Computed values

At the HSE06 hybrid DFT level, TlScSiS4 [P21/m] shows a theoretical smallest direct gap of 2.97 eV, a theoretical SOC-corrected band gap of 2.87 eV and a theoretical lowest direct energy gap with spin–orbit effects of 2.89 eV.
At the HSE06 + spin-orbit coupling level, scrutinyite (lead dioxide) shows an electron effective mass of 0.11 mₑ.
At the r2SCAN+rVV10 level, Pb3O5C [#62] shows an effective hole mass parallel to b of 1.4 mₑ, a hole mass along the a-axis of 1.7 mₑ and a mh* (∥ c) of 7.0 mₑ.
At the r2SCAN+rVV10 shifted to the HSE06 gap level, GaSiS3 [#162] shows a n∞ of 2.65, an electronic dielectric constant of 7.03, a refractive index at a wavelength of 589 nm of 2.88, an optical birefringence (λ → ∞) of 0.333, a birefringence (λ = 589 nm) of 0.463 and an E_onset (direct absorption, α = 1/μm) of 2.65 eV.
At the r2SCAN meta-GGA level, BaCu2Si2O7 [Pnma] shows a nearest-neighbour Si–O distance of 1.61 Å, a nearest-neighbour Cu–O distance of 1.91 Å and a nearest-neighbour Ba–O distance of 2.72 Å.
At the r2SCAN meta-GGA level, InSc4GeC2 [#187] shows a mean Sc Bader volume of 10.8 Å^3, a mean In Bader volume of 33.6 Å^3, a mean Ge Bader volume of 28.5 Å^3 and a mean C Bader volume of 17.7 Å^3.
According to r2SCAN+rVV10, ScK2P2S7 [#2] has an energy above hull (E_hull) of 0.0 meV/atom, a cohesive energy of the solid of 4.02 eV atom⁻¹ and a ρ of 2.30 g/cm³.
According to r2SCAN meta-GGA, AmAl2LaO6 [#44] has an absolute value of the spin moment μS at the Am site (SOC included) of 5.35 μB and a net μ_spin (SOC) of 5.85 μB per formula unit.
At the r2SCAN+rVV10 shifted to the HSE06 gap level, Ga4SrTe7 [#31] shows a theoretical offset of the absorption onset above the band gap of 0.16 eV, an E_onset (direct absorption, α = 10/μm) of 2.56 eV, an α_dir(589 nm) of 1.3 per μm and an ideal solar cell efficiency η (thickness L = 0.5 μm, direct absorption) of 20.0 %.
According to r2SCAN+rVV10, TlCs2Cl3 [#167] has a basal-plane hole effective mass of 0.93 mₑ and a mh* (∥ c) of 0.64 mₑ.
According to r2SCAN+U, VAs3O9 [#9] has a theoretical smallest direct gap of 1.84 eV.
At the r2SCAN+rVV10 level, MgNa2Se2 [#72] shows a B/G ratio of 2.32, a longitudinal elastic wave velocity (vl) of 3.84 km/s, a shear-wave speed cs of 2.01 km/s, an average elastic wave velocity vm of 2.25 km/s, a Debye characteristic temperature of 230 K and a minimum phonon thermal conductivity of 0.51 W/(m K).
At the r2SCAN meta-GGA level, ZnRh5Ca2Si2 [#127] shows an unscreened Drude plasma frequency ħω_p of 2.92 eV, a lowest of the three principal unscreened plasma energies of 2.57 eV, a lowest plasmon frequency of 13.02 eV, an opaque-surface solar absorptance α_sol of 45 %, a visible light transmittance of a 10 nm film of 29 % and a spectral width of the hyperbolic regime of 0.00 eV.
At the r2SCAN+rVV10 level, C7H5CuN6S [#14] shows a hole mass along the a-axis of 1.0 mₑ and an effective mass of holes along c* of 15 mₑ.
At the r2SCAN meta-GGA level, Ga5Rh3 [#2] shows a bulk resistivity times mean free path along the axis where the product is largest of 59.7 ×10⁻¹⁶ Ω m².
According to r2SCAN meta-GGA, L10 GaTi has a ratio of absorption cross-section to particle volume for a small sphere suspended in water at wavelengths of 400 to 700 nm of 14 μm²/μm³ and a ratio of absorption cross-section to particle volume for a small sphere suspended in water at wavelengths of 700 to 1350 nm of 6.5 μm²/μm³.
At the r2SCAN meta-GGA level, InPtMg2 [#194] shows a bulk resistivity times mean free path along the axis where the product is largest of 22.4 ×10⁻¹⁶ Ω m².
According to r2SCAN+rVV10, BiCaCsO3 [#11] has a mean Cs Bader volume of 37.6 Å^3, a mean Ca Bader volume of 13.0 Å^3, a mean Bi Bader volume of 26.6 Å^3 and a mean O Bader volume of 18.1 Å^3.
At the r2SCAN meta-GGA level, Zn2Y2Ca [#63] shows a 3d-projected local density of states at the Fermi level per eV per calcium atom of 0.43, a 4d-projected local density of states at the Fermi level per eV per yttrium atom of 1.04 and a 3d-projected local density of states at the Fermi level per eV per zinc atom of 0.010.
According to r2SCAN meta-GGA, Ag3SeS [#2] has a Vzz at the Se nucleus of -9.85 ×10²¹ V/m², a η of the EFG at Se of 0.29, a Vzz at the S nucleus of -5.13 ×10²¹ V/m², a η of the EFG at S of 0.20, an abs(CQ) for S of 8.61 MHz and a highest nuclear quadrupole resonance frequency of sulfur of 4.33 MHz.
According to r2SCAN meta-GGA, Al2AgIr2FeTi2 [#115] has a Fermi-level density of states of 0.44 per eV per atom.
According to r2SCAN meta-GGA, Zn9Ag2Hf [#166] has a color coordinate L* of 80, an a* of 2, a b* of -1 and a chroma C* of 2.
According to r2SCAN meta-GGA, TiW7 [Im-3m] has a mean Ti Bader volume of 9.3 Å^3 and a mean W Bader volume of 16.7 Å^3.
According to r2SCAN meta-GGA, Np3CoTl2O12 [#12] has a V/N of 16 Å³ per atom.